First-principles data

[DFT (PBEsol)] LaRhGa [P63/mmc]: volume = 21.4 Å³ per atom
[DFT (PBEsol)] TaSi2C3 [Cmc21, #36]: volume = 11.2 Å³ per atom
[DFT (PBEsol)] SrPtAl2Si [Fmm2, #42]: volume = 19.4 Å³ per atom
[PET-OMat-S (machine-learned potential)] TaTi3Co12 [Immm, #71]: volume = 11.8 Å³ per atom
[PET-OMat-S (machine-learned potential)] Ba2Au2Sn [Immm]: volume = 31.4 Å³ per atom
[HSE06 hybrid DFT] Al4Ti3O12 [R-3, #148]: volume = 9.3 Å³ per atom
[r2SCAN+D3(BJ)] AlPSe3 [R3, #146]: volume = 22.6 Å³ per atom
[r2SCAN meta-GGA] YLu3W4N12 [C2, #5]: volume = 15.1 Å³ per atom
[DFT (PBEsol)] Ba2CaCu2ZnO6 [P4/mmm, #123]: volume = 15.1 Å³ per atom
[BEEF-vdW] HfTiGe2O8 [Imm2]: volume = 10.8 Å³ per atom
[r2SCAN meta-GGA] Cs4RbCuSb2 [R-3m]: volume = 44.2 Å³ per atom
[HSE06 hybrid DFT] TiNbRh6In4 [I4/mmm, #139]: volume = 16.2 Å³ per atom
[r2SCAN meta-GGA] Ni3MoAl2B4 [Cm]: volume = 9.8 Å³ per atom
[DFT (PBEsol)] Fe4Ni5 [I4/mmm, #139]: volume = 10.8 Å³ per atom
[DFT (PBEsol)] HfZrO4 [I41/a, #88]: volume = 10.9 Å³ per atom
[r2SCAN meta-GGA] Au3Ag2CuIn2 [Cm]: volume = 18.2 Å³ per atom